Relaxed structures from a DFT study of the aqueous cleavage of the Si-O bond of Si(CH2Cl)(OH)2-OSiH3 (a cluster model of a low-k film or a silane's monolayer) by water (helped by H3PO4); 3 further explicit waters

They can include metastable forms and fragments. Learned potentials proposed many of the starting structures.

An intermediate (1 C, 1 Cl, 18 H, 11 O, 1 P and 2 Si atoms, singlet), relaxed in B3LYP-D4 in a continuum of water:
34
pbc="F F F"
O -3.184 0.566 0.801
Si -1.737 0.027 0.198
O -0.659 1.176 -0.398
C -1.085 -1.652 0.781
Cl -2.079 -2.338 2.144
O -1.06 0.72 2.008
Si -1.941 1.641 3.104
O -2.224 -0.415 -1.399
O 3.229 -0.555 0.932
P 2.65 -0.242 -0.399
O 1.912 1.145 -0.463
O 3.768 -0.138 -1.5
O 1.629 -1.356 -0.82
O 0.061 -0.965 -2.867
O 2.514 0.232 -3.783
O 1.31 0.045 2.849
H -3.917 0.593 0.169
H -0.776 1.325 -1.351
H -1.121 -2.398 -0.021
H -0.056 -1.593 1.151
H -2.433 2.871 2.45
H -3.054 0.863 3.684
H -0.975 1.995 4.172
H -2.856 -1.145 -1.474
H -0.818 -0.778 -2.447
H 2.014 -0.176 2.191
H 0.909 1.141 -0.334
H 3.378 0.035 -2.419
H -0.069 -1.769 -3.395
H 1.05 -1.207 -1.639
H 2.452 1.168 -4.032
H 1.596 -0.037 -3.566
H 1.685 0.756 3.392
H -0.115 0.464 2.282
